Computed values

Within HSE06@PBE, the (10-10) 2H-aluminum nitride surface (5.4 Å thick film) is found to have a computed bandgap of 3.74 eV. Measurements on bulk AlN (P63mc) find a band gap of 6.02 eV.
A neutral In-on-Sc antisite in ScInAl2N4 (R3m) (32-atom cell, from the pure elements) was studied in DFT-PBEsol (remark: doubtful: it includes the strain energy of another functional's geometry), where its E_form equals 4.65 eV.